Simulation summary

Q: What does transition-state theory on rev-vdW-DF2//r2SCAN+rVV10 give for the reaction Ru(dmbd)(CO)3 → Ru(dmbd)(CO)2* + CO* (Ru(dmbd)(CO)3 = tricarbonyl(2,3-dimethylbutadiene)ruthenium) at a full inhibitor layer of butanal (bound by butanal → C4H7O* + ½ H2; 5.6 per nm²), less one molecule per cell, on bare TiN(100) (1.78 nm² cell, gas at 10 Pa) (remark: not checked against measurements; a higher saddle may lie on the way; a spectator ligand has slipped on or left its metal; a structure isn't fully relaxed; from a constrained structure, not a true saddle; with estimated vibrations)?
A: The log10 of the reverse rate constant in s⁻¹ (250 °C) is 10.8.

Task: estimate the transition-state theory on rev-vdW-DF2//r2SCAN+rVV10 result for the reaction C2H3O* → CH3* + CO* at a full inhibitor layer of acetic acid (bound by AcOH → C2H3O* + O* + ½ H2; 3.9 per nm²) on Mo(110) (clean surface) (1.54 nm² supercell) (remark: r2SCAN+rVV10 missed its lab check on layers' densities and losses; the products may lie far above their lowest places).
Answer: log10 of the reverse rate constant in s⁻¹ (250 °C) 10.4

Task: estimate the transition-state theory on rev-vdW-DF2//r2SCAN+rVV10 result for the reaction C6H13S* + H2 → HexSH + H* at a full inhibitor layer of hexanethiol (bound by HexSH → C6H13S* + ½ H2; 6.1 per nm²) on Cu(111) (clean surface) (1.48 nm² surface unit cell, gas-phase pressure of 10 Pa) (remark: r2SCAN+rVV10 missed its lab check on layers' densities and losses; a higher saddle may lie on the way).
Answer: log10 of the reverse rate constant in s⁻¹ (250 °C) 7.5 and log10 of the reaction probability per collision (250 °C) -13.4

Task: estimate the transition-state theory on rev-vdW-DF2//r2SCAN+rVV10 result for the reaction MoCl5 → MoCl4* + Cl* at a full inhibitor layer of acetylacetone (enol) (bound by Hacac + OH* → C5H7O2* + H2O; 2.8 per nm²) on OH-covered wurtzite CoO(0001) (5.7 bridging OH/nm²) as a model for the native oxide on Co (1.40 nm² surface unit cell, gas-phase pressure of 10 Pa) (remark: not checked against measurements; a higher saddle may lie on the way; from a constrained structure, not a true saddle; its electronic state is in doubt; other bonds change too; this method nearly closes the oxide's gap; with estimated vibrations).
Answer: log10 of the reverse rate constant in s⁻¹ (400 °C) 8.8

Q: What does transition-state theory on HSE06-D3(BJ)//r2SCAN+rVV10 give for the reaction Mo(NMe2)3* + H2 → MoH(NMe2)2* + HNMe2 on O-Mo(NMe2)3* on amorphous SiO₂ (4.1 OH nm⁻²) formed from Mo(NMe2)4 and O-H* by HNMe2 elimination (1.45 nm² surface unit cell, gas-phase pressure of 10 Pa) (remark: not checked against measurements; a structure isn't fully relaxed; one patch of a glass that a learned potential made; the slab has a lower form)?
A: The log10 of the reverse rate constant in s⁻¹ (250 °C) is 8.7 and the log10 of the reaction probability per collision (250 °C) is -11.6.

Task: estimate the transition-state theory on optB88-vdW//r2SCAN+rVV10 result for the reaction N-H* + HfCpCl3 → N-Hf(C5H5)Cl2* + HCl (HfCpCl3 = trichloro(cyclopentadienyl)hafnium) on NH₂/NH-terminated amorphous Si₃N₄ (4.3 NH₂/nm², 4.3 NH/nm²) (1.16 nm² surface unit cell, gas-phase pressure of 10 Pa) (remark: r2SCAN+rVV10 missed its lab check on sticking probabilities; its edge-sharing tetrahedra may be unusually reactive; one patch of a glass that a learned potential made; the adsorbed by-product has given its proton to another atom; the slab has a lower form).
Answer: log10 of the reverse rate constant in s⁻¹ (250 °C) 11.1

Q: What does transition-state theory on rev-vdW-DF2//r2SCAN+rVV10 give for the reaction HfCl4 → HfCl3* + Cl* at a full inhibitor layer of butanoic acid (bound by nPrCOOH → C4H7O* + O* + ½ H2; 4.0 per nm²), less one molecule per cell, on W(110) (clean surface) (1.48 nm² surface unit cell, gas-phase pressure of 10 Pa) (remark: not checked against measurements; from a constrained structure, not a true saddle; the inhibitors move aside, over an unknown barrier; with estimated vibrations)?
A: The log10 of the reverse rate constant in s⁻¹ (250 °C) is 12.5 and the log10 of the forward rate per site in s⁻¹, ignoring the reverse reaction (250 °C) is 4.1.

Task: estimate the transition-state theory on optB88-vdW//r2SCAN+rVV10 result for the reaction Hf(NEtMe)4 → HfC12H32N4(H)* (in which the surface's O-H bond parts, with what it took from the surface in brackets; Hf(NEtMe)4 = tetrakis(ethylmethylamido)hafnium) at a full inhibitor layer of aniline (bound by aniline + OH* → C6H6N* + H2O; 4.2 per nm²), less one molecule per cell, on amorphous HfO₂ with 6.7 OH/nm² (1.19 nm² surface unit cell, gas-phase pressure of 10 Pa) (remark: not checked against measurements; one patch of a glass that a learned potential made; with estimated vibrations).
Answer: log10 of the reverse rate constant in s⁻¹ (250 °C) 9.9

Task: estimate the transition-state theory on optB88-vdW//r2SCAN+rVV10 result for the reaction C6H17N2Si* + H2 → SiMe2(NMe2)2 + H* at a full inhibitor layer of bis(dimethylamino)dimethylsilane (bound by SiMe2(NMe2)2 → SiC6H17N2* + ½ H2; 0.7 per nm²) on bare Co(0001) (1.47 nm² cell, gas at 10 Pa) (remark: r2SCAN+rVV10 missed its lab check on layers' densities and losses; a higher saddle may lie on the way).
Answer: log10 of the reverse rate constant in s⁻¹ (250 °C) 5.0 and log10 of the reaction probability per collision (250 °C) -3.2

Q: What does transition-state theory on rev-vdW-DF2//r2SCAN+rVV10 give for the reaction Ru(PhEt)(Et-chd) → Ru(PhEt)* + Et-chd* (Ru(PhEt)(Et-chd) = (1-ethyl-1,4-cyclohexadiene)(ethylbenzene)ruthenium) at a full inhibitor layer of (dimethylamino)trimethylsilane (bound by SiMe3(NMe2) → SiC5H14N* + ½ H2; 1.9 per nm²) on Ru(0001) (clean surface) (1.57 nm² surface unit cell, gas-phase pressure of 10 Pa) (remark: not checked against measurements; a spectator ligand has slipped on or left its metal; from a constrained structure, not a true saddle; the inhibitors move aside, over an unknown barrier; with estimated vibrations)?
A: The log10 of the reverse rate constant in s⁻¹ (250 °C) is -11.2.

Q: What does transition-state theory on r2SCAN+rVV10 give for the reaction [C2H3O2]* + MoO2Cl2 → Cl* + [C2H3O2]MoO2Cl* at a full inhibitor layer of acetic acid (bound by AcOH + OH* → C2H3O2* + H2O; 3.9 per nm²) on amorphous Ta2O5 with 4.7 OH per nm² (1.27 nm² cell, gas at 10 Pa) (remark: not checked against measurements; a lower path may exist; from a constrained structure, not a true saddle; in the adsorbed product the ligand only bridges to the surface; one patch of a glass that a learned potential made; the reference layer relaxed to a lower form; the slab has a lower form; the top may be a constrained point on the way into the layer; with estimated vibrations)?
A: The log10 of the reverse rate constant in s⁻¹ (400 °C) is 11.3.

Task: estimate the transition-state theory on optB88-vdW//r2SCAN+rVV10 result for the reaction MoCl5 → MoCl4* + Cl* at a full inhibitor layer of pyridine (bound by pyridine → C5H4N* + H*; 3.8 per nm²), less one molecule per cell, on clean C54-TiSi₂(001) (1.57 nm² surface unit cell, gas-phase pressure of 10 Pa) (remark: not checked against measurements; other bonds change too; the inhibitors move aside, over an unknown barrier; the slab has a lower form; with estimated vibrations).
Answer: log10 of the reverse rate constant in s⁻¹ (400 °C) 0.3

Q: What does transition-state theory on optB88-vdW//r2SCAN+rVV10 give for the reaction O-H* + Ru(EtCp)2 → O-Ru(EtCp)* + EtCpH (Ru(EtCp)2 = bis(ethylcyclopentadienyl)ruthenium) at a full inhibitor layer of acetic acid (bound by AcOH + OH* → C2H3O2* + H2O; 3.4 per nm²), less one molecule per cell, on native oxide of tungsten, modeled as amorphous WO₃ with 4.1 OH per nm² (1.46 nm² surface unit cell, gas-phase pressure of 10 Pa) (remark: not checked against measurements; from a constrained structure, not a true saddle; one patch of a glass that a learned potential made; with estimated vibrations)?
A: The log10 of the reverse rate constant in s⁻¹ (250 °C) is 11.0 and the log10 of the reaction probability per collision (250 °C) is -7.4.

Task: estimate the transition-state theory on HSE06-D3(BJ)//r2SCAN+rVV10 result for the reaction O-H* + SiCl4 → O-SiCl3* + HCl on amorphous Al₂O₃ with 7.2 OH/nm² (1.11 nm² surface unit cell, gas-phase pressure of 10 Pa) (remark: r2SCAN+rVV10 missed its lab check on sticking probabilities; a higher saddle may lie on the way; one patch of a glass that a learned potential made; other bonds change too; the slab has a lower form).
Answer: log10 of the reverse rate constant in s⁻¹ (250 °C) 3.1 and log10 of the reaction probability per collision (250 °C) 0.0

Task: estimate the transition-state theory on optB88-vdW//r2SCAN+rVV10 result for the reaction RuO4 → RuO3* + O* on bare tetragonal W2N(001), of the β-Mo2N type (1.46 nm² surface unit cell, gas-phase pressure of 10 Pa) (remark: r2SCAN+rVV10 missed its lab check on sticking probabilities; a higher saddle may lie on the way; a structure isn't fully relaxed; its electronic state is in doubt; other bonds change too; the product is barely a minimum; the saddle may be that of another motion; the slab has a lower form).
Answer: log10 of the reverse rate constant in s⁻¹ (250 °C) 12.4

Task: estimate the transition-state theory on optB88-vdW//r2SCAN+rVV10 result for the reaction O-H* + Hf(NMe2)4 → O-Hf(NMe2)3* + HNMe2 (Hf(NMe2)4 = tetrakis(dimethylamido)hafnium) at a full inhibitor layer of acetic acid (bound by AcOH + OH* → C2H3O2* + H2O; 4.5 per nm²), less one molecule per cell, on hydroxylated m-ZrO₂(1̄11), bridging OH coverage 4.5 nm⁻² (1.33 nm² surface unit cell, gas-phase pressure of 10 Pa) (remark: not checked against measurements; from a constrained structure, not a true saddle; with estimated vibrations).
Answer: log10 of the reverse rate constant in s⁻¹ (250 °C) 11.2 and log10 of the reaction probability per collision (250 °C) -0.3